* Ag3PSe4 (I-42m): HSE density 5.466 g/cm3, mean nearest-neighbour distance 2.393 Å, a-axis lattice constant 5.978 Å, c-axis lattice parameter 11.40 Å, average distance from Ag to its 4 nearest neighbors 2.675 Å
* CsRbY2Se4 (P-6m2), (11-20) surface, 8.4 Å film: mBEEF (remark: doubtful: it includes the strain energy of another functional's geometry) specific surface energy 0.4 J m⁻²
* chalcopyrite ZnSnAs2, Sn-site Cu (CuSn), 1 out of 10: GGA-PBEsol calculated gap between the highest occupied and lowest unoccupied levels 0.000 eV
* PtPdAl (Pnma), Al-site Zn (ZnAl), 1 out of 8: r²SCAN density of states within about 0.4 eV of the Fermi energy 0.323 states/eV per atom
* Nb5GaSb2 (C2/c): r²SCAN a-axis lattice constant 11.80 Å, lattice parameter b 10.58 Å, c-axis lattice parameter 5.220 Å
* Pd2Au3CuSn6 (C2/m), (110) facet, film thickness 12.3 Å: HSE work function 4.4 eV
* Cr12Ga2Sn (I4/m): GGA-PBEsol density of states within about 0.4 eV of the Fermi energy 0.675 states/eV per atom, Hill shear modulus 120.7 GPa, Hill Young's modulus E_H 309.6 GPa, stiffness matrix element C11 391.1 GPa, stiffness matrix element C12 148.6 GPa, stiffness matrix element C13 164.3 GPa
* ordered Ge0.25Si0.75 (Pm): r²SCAN+SOC calculated widest band gap in the vicinity of the Fermi level 0.390 eV, calculated gap between the highest occupied and lowest unoccupied levels 0.390 eV
* ZnWO4 (P2/c), W-site Zr (ZrW), 1 out of 8: HSE calculated widest band gap in the vicinity of the Fermi level 3.400 eV, calculated gap between the highest occupied and lowest unoccupied levels 0.703 eV, total magnetization of the cell 2 μ_B, largest atomic spin magnetic moment 0.661 μ_B
* Ba3ZrTi2O9 (Amm2), O-site F (FO) (next to 1 Ti), 1 out of 18: r²SCAN a-axis lattice constant 12.10 Å, lattice parameter b 5.831 Å, c-axis lattice parameter 5.845 Å, avg. dopant–NN distance 2.219 Å, relative change in mean atomic volume -0.337 %
* MoRu4Al3 (I4/mmm), (100) facet, film thickness 8.5 Å: r²SCAN mean nearest-neighbour distance 2.538 Å, vertical distance between the film's topmost and bottommost nuclei 6.492 Å, minimum interatomic distance 2.482 Å
* Ti5PtZn2 (I4/mmm), (100) facet, film thickness 3.8 Å: HSE density of states within about 0.2 eV of the Fermi energy 0.998 states/eV per atom
* Mn3Sn (P63/mmc), Sn-site Cd (CdSn), 1 out of 6: AM05 density of states within about 0.4 eV of the Fermi energy 1.418 states/eV per atom, spin polarisation near the Fermi level 37.83 %, total magnetization of the cell 28.04 μ_B, largest atomic spin magnetic moment 1.610 μ_B
* V3GaC (Cmcm), (110) facet, film thickness 8.5 Å: HSE12 work function 3.5 eV
* NpOS (P4/nmm), neutral Np vacancy, 24-atom cell: PBEsol+SOC (remark: doubtful) density of states within about 0.4 eV of the Fermi energy 1.327 states/eV per atom
* Mg4AuZn3 (R-3m), (10-10) facet, film thickness 4.0 Å: GGA-PBEsol specific surface energy 1.0 J m⁻²